Formula	Case	Functional	Remark	Enthalpy at 298 K relative to the separated reactants [kJ/mol]
the product complex of the gas-phase reaction Hf(CH3O)3Cp + HOSiH2OSiH2OH → Hf(OSiH2OSiH2OH)(CH3O)2Cp + CH3OH	singlet; second reactant: a molecular model of a pair of neighbouring silanols; surface modeled: silica	PBE0-D3(BJ)//ωB97X-D3(BJ)	not checked against measurements	-88.3
the reactant complex of the gas-phase insertion ZnCl2 + SiF2 → Zn(SiClF2)Cl	singlet	r2SCAN-D4//ωB97X-D3(BJ)	not checked against measurements	-44.0
the reactant complex of the gas-phase protolysis AlCl3 + CH3OH → Al(CH3O)Cl2 + HCl	singlet	PW6B95-D3(BJ)//ωB97X-D3(BJ)	not checked against measurements	-127.9
the product complex of the gas-phase ligand exchange Sn(CH3)4 + AlH3 → SnH(CH3)3 + AlH2(CH3)	singlet	PW6B95-D3(BJ)//ωB97X-D3(BJ)	not checked against measurements	-66.0
product complex of the gas-phase ligand exchange SiH3N(CH3)2 + Al(C2H5)3 → SiH2(CH2CH3)(N(CH3)2) + AlH(C2H5)2	spin singlet	PW6B95-D3(BJ)//ωB97X-D3(BJ)	not checked against measurements	-114.1
product complex (PC) for the ligand exchange Ti(CH3)Cl3(g) + AlH3(g) → TiHCl3(g) + AlH2(CH3)(g)	spin singlet	r2SCAN-D4//ωB97X-D3(BJ)	not checked against measurements	-92.9
intermediate of the gas-phase ligand exchange Ti(N(CH3)2)3Cp + BH3 → TiH(N(CH3)2)2Cp + BH2N(CH3)2	singlet spin state, old bonds retained alongside the new	PW6B95-D3(BJ)//ωB97X-D3(BJ)	not checked against measurements	-173.1
gas-phase encounter complex of C6H5NH2 and Si(OH)(OSiH3)3 leading to H2O and Si(OSiH3)3(NHC6H5)	singlet; second reactant: a molecular model of a lone silanol; surface modeled: silica	ωB97M-V//ωB97X-D3(BJ)	not checked against measurements	-32.6
product complex (PC) for the ligand exchange BCl3(g) + AlI3(g) → BCl2I(g) + AlClI2(g)	spin singlet	PW6B95-D3(BJ)//ωB97X-D3(BJ)	not checked against measurements	-18.8
precomplex for the vapor-phase addition of CH3C(O)OH to cyclic OSiH2OSiH2OSiH2OSiH2 forming CH3C(O)OSiH2OSiH2OSiH2OSiH2OH	singlet; second reactant: a molecular model of a siloxane ring of four Si; surface modeled: silica	ωB97M-V//ωB97X-D3(BJ)	not checked against measurements	-35.9
the reactant complex of the gas-phase reaction MoO2Br2 + Si(NH2)3 → MoO2Br + SiBr(NH2)3	doublet; second reactant: a molecular model of a K centre, which is a threefold Si with an unpaired electron; surface modeled: silicon nitride	PW6B95-D3(BJ)//ωB97X-D3(BJ)	not checked against measurements	-97.0
the product complex of the gas-phase ligand exchange NbF5 + AlH3 → NbHF4 + AlH2F	singlet	PW6B95-D3(BJ)//ωB97X-D3(BJ)	not checked against measurements	-149.6
product complex of the gas-phase silylation Ru(CH3)Cp(CO)2 + SiH4 → Ru(SiH3)(CH3)(CO)2 + CpH	spin singlet	PW6B95-D3(BJ)//ωB97X-D3(BJ)	not checked against measurements	49.8
reactant complex of the gas-phase abstraction Co(acac)2 + H → Co(CH3C(O)CHC(CH2)O)(acac) + H2	quintet; acac: acetylacetonate	ωB97M-V//ωB97X-D3(BJ)	not checked against measurements	0.9
reactant complex of the gas-phase abstraction MoO2(acac)2 + H → MoO2(CH3C(O)CHC(CH2)O)(acac) + H2	doublet; acac: acetylacetonate	PW6B95-D3(BJ)//ωB97X-D3(BJ)	not checked against measurements	-1.6
gas-phase TiBr4 + SiH3 abstraction product complex before separation into TiBr3 and SiH3Br	in the doublet electronic state	r2SCAN-D4//ωB97X-D3(BJ)	not checked against measurements	-76.0